Formula & Case & Method & Remark & Result \\
\hline
the gas-phase ligand exchange BBr3 + BH3 → BHBr2 + BH2Br & - & transition-state theory with Eckart tunneling on PW6B95-D3(BJ)//ωB97X-D3(BJ) & not checked against measurements; overstated, as the saddle lies below the reactants & log10 of the rate constant in cm³ molecule⁻¹ s⁻¹ (100 °C, high-pressure limit) -11.1; log10 of the rate constant in cm³ molecule⁻¹ s⁻¹ (200 °C, high-pressure limit) -11.4; log10 of the rate constant in cm³ molecule⁻¹ s⁻¹ (300 °C, high-pressure limit) -11.6; log10 of the rate constant in cm³ molecule⁻¹ s⁻¹ (400 °C, high-pressure limit) -11.7 \\
ligand-exchange pathway from TiCl$_4$ + Al(C$_2$H$_5$)$_3$ to Ti(C$_2$H$_5$)Cl$_3$ + Al(C$_2$H$_5$)$_2$Cl in the gas phase & - & transition-state theory with Eckart tunneling on PW6B95-D3(BJ)//ωB97X-D3(BJ) & not checked against measurements; overstated, as the saddle lies below the reactants & log10 of the rate constant in cm³ molecule⁻¹ s⁻¹ (100 °C, high-pressure limit) -12.3; log10 of the rate constant in cm³ molecule⁻¹ s⁻¹ (200 °C, high-pressure limit) -13.0; log10 of the rate constant in cm³ molecule⁻¹ s⁻¹ (300 °C, high-pressure limit) -13.4; log10 of the rate constant in cm³ molecule⁻¹ s⁻¹ (400 °C, high-pressure limit) -13.6 \\
the gas-phase addition WO2Cl2 + SiH4 → WO(SiH3)(OH)Cl2 & - & transition-state theory with Eckart tunneling on r2SCAN-D4//ωB97X-D3(BJ) & not checked against measurements; may be far slower at low pressure & log10 of the rate constant in cm³ molecule⁻¹ s⁻¹ (100 °C, high-pressure limit) -34.2; log10 of the rate constant in cm³ molecule⁻¹ s⁻¹ (200 °C, high-pressure limit) -29.9; log10 of the rate constant in cm³ molecule⁻¹ s⁻¹ (300 °C, high-pressure limit) -26.9; log10 of the rate constant in cm³ molecule⁻¹ s⁻¹ (400 °C, high-pressure limit) -24.8 \\
gas-phase reaction HfI4 + cyclo[NHSiH2NHSiH2] → Hf(cyclo[NSiH2NHSiH2])I3 + HI & second reactant: a molecular model of a silazane ring of two Si; surface modeled: silicon nitride & transition-state theory with Eckart tunneling on PW6B95-D3(BJ)//ωB97X-D3(BJ) & not checked against measurements; a structure keeps a stray imaginary mode & log10 of the rate constant in cm³ molecule⁻¹ s⁻¹ (100 °C, high-pressure limit) -20.1; log10 of the rate constant in cm³ molecule⁻¹ s⁻¹ (200 °C, high-pressure limit) -18.9; log10 of the rate constant in cm³ molecule⁻¹ s⁻¹ (300 °C, high-pressure limit) -18.2; log10 of the rate constant in cm³ molecule⁻¹ s⁻¹ (400 °C, high-pressure limit) -17.6 \\
gas-phase reaction Si(CH3)3(OCH3) + SiF(OSiH3)3 → SiF(CH3)3 + Si(OCH3)(OSiH3)3 & second reactant: a molecular model of a fluoride; surface modeled: silica & transition-state theory with Eckart tunneling on PBE0-D3(BJ)//ωB97X-D3(BJ) & not checked against measurements & log10 of the rate constant in cm³ molecule⁻¹ s⁻¹ (100 °C, high-pressure limit) -31.1; log10 of the rate constant in cm³ molecule⁻¹ s⁻¹ (200 °C, high-pressure limit) -28.1; log10 of the rate constant in cm³ molecule⁻¹ s⁻¹ (300 °C, high-pressure limit) -26.2; log10 of the rate constant in cm³ molecule⁻¹ s⁻¹ (400 °C, high-pressure limit) -24.8 \\
gas-phase abstraction Ir(EtCp)(cod) + OH → Ir(cyclo[C(CH2CH2)CHCHCHCH])(cod) + H2O & cod: 1,5-cyclooctadiene & transition-state theory with Eckart tunneling on r2SCAN-D4//ωB97X-D3(BJ) & not checked against measurements; overstated, as the saddle lies below the reactants & log10 of the rate constant in cm³ molecule⁻¹ s⁻¹ (100 °C, high-pressure limit) -9.3; log10 of the rate constant in cm³ molecule⁻¹ s⁻¹ (200 °C, high-pressure limit) -9.6; log10 of the rate constant in cm³ molecule⁻¹ s⁻¹ (300 °C, high-pressure limit) -10.1; log10 of the rate constant in cm³ molecule⁻¹ s⁻¹ (400 °C, high-pressure limit) -10.6 \\
gas-phase protolysis Co(acac)2 + HCOOH → Co(HCOO)(acac) + Hacac & Hacac: acetylacetone (enol), acac: acetylacetonate & transition-state theory with Eckart tunneling on ωB97M-V//ωB97X-D3(BJ) & this method missed its lab check on rates; overstated, as the saddle lies below the reactants & log10 of the rate constant in cm³ molecule⁻¹ s⁻¹ (100 °C, high-pressure limit) -13.8; log10 of the rate constant in cm³ molecule⁻¹ s⁻¹ (200 °C, high-pressure limit) -13.7; log10 of the rate constant in cm³ molecule⁻¹ s⁻¹ (300 °C, high-pressure limit) -13.8; log10 of the rate constant in cm³ molecule⁻¹ s⁻¹ (400 °C, high-pressure limit) -13.9 \\
TaI$_5$ + N$_2$H$_4$ → Ta(NH$_2$NH)I$_4$ + HI (gas-phase protonolysis) & - & transition-state theory with Eckart tunneling on PW6B95-D3(BJ)//ωB97X-D3(BJ) & the same calculation in ωB97M-V missed its lab check on rates; overstated, as the saddle lies below the reactants & log10 of the rate constant in cm³ molecule⁻¹ s⁻¹ (100 °C, high-pressure limit) -10.3; log10 of the rate constant in cm³ molecule⁻¹ s⁻¹ (200 °C, high-pressure limit) -11.5; log10 of the rate constant in cm³ molecule⁻¹ s⁻¹ (300 °C, high-pressure limit) -12.2; log10 of the rate constant in cm³ molecule⁻¹ s⁻¹ (400 °C, high-pressure limit) -12.7 \\
homogeneous gas-phase silylation step ZnCl$_2$ + SiH$_4$ → Zn(SiH$_3$)Cl + HCl & - & transition-state theory with Eckart tunneling on PBE0-D3(BJ)//ωB97X-D3(BJ) & not checked against measurements & log10 of the rate constant in cm³ molecule⁻¹ s⁻¹ (100 °C, high-pressure limit) -30.0; log10 of the rate constant in cm³ molecule⁻¹ s⁻¹ (200 °C, high-pressure limit) -26.1; log10 of the rate constant in cm³ molecule⁻¹ s⁻¹ (300 °C, high-pressure limit) -23.5; log10 of the rate constant in cm³ molecule⁻¹ s⁻¹ (400 °C, high-pressure limit) -21.6 \\
the gas-phase protolysis AlCl3 + HI → AlCl2I + HCl & - & transition-state theory with Eckart tunneling on PBE0-D3(BJ)//ωB97X-D3(BJ) & the same calculation in ωB97M-V missed its lab check on rates & log10 of the rate constant in cm³ molecule⁻¹ s⁻¹ (100 °C, high-pressure limit) -10.9; log10 of the rate constant in cm³ molecule⁻¹ s⁻¹ (200 °C, high-pressure limit) -11.3; log10 of the rate constant in cm³ molecule⁻¹ s⁻¹ (300 °C, high-pressure limit) -11.5; log10 of the rate constant in cm³ molecule⁻¹ s⁻¹ (400 °C, high-pressure limit) -11.7 \\
addition reaction RuOF$_4$ + NH$_3$ → Ru(NH$_2$)(OH)F$_4$ in the gas phase & - & transition-state theory with Eckart tunneling on r2SCAN-D4//ωB97X-D3(BJ) & not checked against measurements; spin-contaminated; needs a change of spin, so may be far slower; may be far slower at low pressure & log10 of the rate constant in cm³ molecule⁻¹ s⁻¹ (100 °C, triplet path, high-pressure limit) -21.3; log10 of the rate constant in cm³ molecule⁻¹ s⁻¹ (200 °C, triplet path, high-pressure limit) -19.7; log10 of the rate constant in cm³ molecule⁻¹ s⁻¹ (300 °C, triplet path, high-pressure limit) -18.4; log10 of the rate constant in cm³ molecule⁻¹ s⁻¹ (400 °C, triplet path, high-pressure limit) -17.4 \\
homogeneous gas-phase ligand metathesis ZrCl$_4$ + SiH$_3$N(CH$_3$)$_2$ → Zr(N(CH$_3$)$_2$)Cl$_3$ + SiH$_3$Cl & - & transition-state theory with Eckart tunneling on PBE0-D3(BJ)//ωB97X-D3(BJ) & not checked against measurements & log10 of the rate constant in cm³ molecule⁻¹ s⁻¹ (100 °C, high-pressure limit) -18.7; log10 of the rate constant in cm³ molecule⁻¹ s⁻¹ (200 °C, high-pressure limit) -18.0; log10 of the rate constant in cm³ molecule⁻¹ s⁻¹ (300 °C, high-pressure limit) -17.5; log10 of the rate constant in cm³ molecule⁻¹ s⁻¹ (400 °C, high-pressure limit) -17.1 \\
the gas-phase insertion MoF6 + SiCl2 → Mo(SiCl2F)F5 & - & transition-state theory with Eckart tunneling on PBE0-D3(BJ)//ωB97X-D3(BJ) & the same calculation in ωB97M-V missed its lab check on rates; may be far slower at low pressure & log10 of the rate constant in cm³ molecule⁻¹ s⁻¹ (100 °C, high-pressure limit) -18.5; log10 of the rate constant in cm³ molecule⁻¹ s⁻¹ (200 °C, high-pressure limit) -17.5; log10 of the rate constant in cm³ molecule⁻¹ s⁻¹ (300 °C, high-pressure limit) -16.9; log10 of the rate constant in cm³ molecule⁻¹ s⁻¹ (400 °C, high-pressure limit) -16.5 \\
the gas-phase reaction CH3CH2OH + cyclo[OSiH2OSiH2OSiH2OSiH2] → CH3CH2OSiH2OSiH2OSiH2OSiH2OH & second reactant: a molecular model of a siloxane ring of four Si; surface modeled: silica & transition-state theory with Eckart tunneling on r2SCAN-D4//ωB97X-D3(BJ) & not checked against measurements & log10 of the rate constant in cm³ molecule⁻¹ s⁻¹ (100 °C, high-pressure limit) -26.7; log10 of the rate constant in cm³ molecule⁻¹ s⁻¹ (200 °C, high-pressure limit) -24.3; log10 of the rate constant in cm³ molecule⁻¹ s⁻¹ (300 °C, high-pressure limit) -22.6; log10 of the rate constant in cm³ molecule⁻¹ s⁻¹ (400 °C, high-pressure limit) -21.5 \\
gas-phase reaction MoOCl4 + Si(OH)2(OSiH3)2 → MoO(OSi(OH)(OSiH3)2)Cl3 + HCl & second reactant: a molecular model of a geminal silanol; surface modeled: silica & transition-state theory with Eckart tunneling on ωB97M-V//ωB97X-D3(BJ) & not checked against measurements & log10 of the rate constant in cm³ molecule⁻¹ s⁻¹ (100 °C, high-pressure limit) -17.6; log10 of the rate constant in cm³ molecule⁻¹ s⁻¹ (200 °C, high-pressure limit) -17.4; log10 of the rate constant in cm³ molecule⁻¹ s⁻¹ (300 °C, high-pressure limit) -17.3; log10 of the rate constant in cm³ molecule⁻¹ s⁻¹ (400 °C, high-pressure limit) -17.1 \\
the gas-phase ligand exchange MoCl5 + SiH2Cl2 → MoHCl4 + SiHCl3 & - & transition-state theory with Eckart tunneling on PW6B95-D3(BJ)//ωB97X-D3(BJ) (ωB97X-V for some structures) & not checked against measurements & log10 of the rate constant in cm³ molecule⁻¹ s⁻¹ (100 °C, high-pressure limit) -21.0; log10 of the rate constant in cm³ molecule⁻¹ s⁻¹ (200 °C, high-pressure limit) -19.8; log10 of the rate constant in cm³ molecule⁻¹ s⁻¹ (300 °C, high-pressure limit) -19.0; log10 of the rate constant in cm³ molecule⁻¹ s⁻¹ (400 °C, high-pressure limit) -18.5 \\